Calculated properties

Compound  Space group  System  Method  Remark  Result
Cs2CdPbBr6  #123  (100) plane strained biaxially by -1.5%  PET-MAD-S 1.6 (machine-learned potential)  -  total energy per atom referenced to zero strain 3.172 meV/atom; average in-plane stress (σxx + σyy)/2 (tensile > 0) -0.917 GPa
SnGeSi10  Cm  -3% biaxial strain in the (100) plane, other dimensions held  AM05  -  total energy per atom referenced to zero strain 27.50 meV/atom; average in-plane stress (σxx + σyy)/2 (tensile > 0) -7.263 GPa
SnMoSe4  -  2D form, uniaxial strain of +2.4% in the sheet plane, transverse to the shortest primitive vector  DFT-LDA  doubtful  total energy per atom referenced to zero strain 3.605 meV/atom
beta-PtO2  Pnnm  -2.4% biaxial strain in the (001) plane  PET-OMat-S (machine-learned potential)  -  total energy per atom referenced to zero strain 14.20 meV/atom; average in-plane stress (σxx + σyy)/2 (tensile > 0) -8.891 GPa
LiSbTe2  #166  (0001) in-plane biaxial strain of -3%, no out-of-plane cell relaxation  DFT (PBE)  -  total energy per atom referenced to zero strain 14.34 meV/atom; average in-plane stress (σxx + σyy)/2 (tensile > 0) -2.841 GPa
Cd3SeTe2  #119  [100] axis strained uniaxially by -3.6%  bond-order (force field)  -  total energy per atom referenced to zero strain 5.707 meV/atom; uniaxial normal stress (compression negative) -1.559 GPa
ordered Sc0.625In0.375N  #25  [010] axis strained uniaxially by +1.6%  DFT (PBE)  -  total energy per atom referenced to zero strain 1.991 meV/atom; uniaxial normal stress (compression negative) 3.337 GPa
CdSiMoO6  #149  [1-100] axis strained uniaxially by +2.4%  PET-OMat-S+D3(BJ) (machine-learned potential)  -  total energy per atom referenced to zero strain 4.160 meV/atom; uniaxial normal stress (compression negative) 4.877 GPa
TiSn3S4Se4  #8  [100] axis strained uniaxially by +1.5%  PET-OMAD-S (machine-learned potential)  -  total energy per atom referenced to zero strain 1.008 meV/atom; uniaxial normal stress (compression negative) 0.913 GPa
Ti3C2Ge  P63/mmc  +1.2% biaxial strain in the (0001) plane  PET-OMAD-S (machine-learned potential)  -  total energy per atom referenced to zero strain 3.884 meV/atom; average in-plane stress (σxx + σyy)/2 (tensile > 0) 4.251 GPa
TaNbC2  P-6m2  +2.4% biaxial strain in the (11-20) plane, other dimensions held  PET-OMat-S (machine-learned potential)  -  total energy per atom referenced to zero strain 26.79 meV/atom; average in-plane stress (σxx + σyy)/2 (tensile > 0) 14.50 GPa
ordered InSe0.5S0.5  -  2D form, isotropic in-plane strain of +2.4%  BLYP  -  total energy per atom referenced to zero strain 7.139 meV/atom; mean normal membrane stress (tension positive) 1.298 N/m
Sn3GeSi2N8  #6  (100) plane strained biaxially by -1%  MACE-MPA-0 (machine-learned potential)  -  total energy per atom referenced to zero strain 1.736 meV/atom; average in-plane stress (σxx + σyy)/2 (tensile > 0) -1.999 GPa
Cu2InAlO4  #164  +3.6% strain along [1-100], no Poisson relaxation  DFT (r2SCAN)  -  total energy per atom referenced to zero strain 9.252 meV/atom; uniaxial normal stress (compression negative) 6.674 GPa
w-AlN  -  (0001) plane strained biaxially by -1.5%  PET-OMAD-S+D3(BJ) (machine-learned potential)  -  total energy per atom referenced to zero strain 7.077 meV/atom; average in-plane stress (σxx + σyy)/2 (tensile > 0) -7.512 GPa
Sr2Y2CP2  #187  [1-100] axis strained uniaxially by -1.5%  PET-MAD-S 1.6 (machine-learned potential)  -  total energy per atom referenced to zero strain 1.093 meV/atom; uniaxial normal stress (compression negative) -0.856 GPa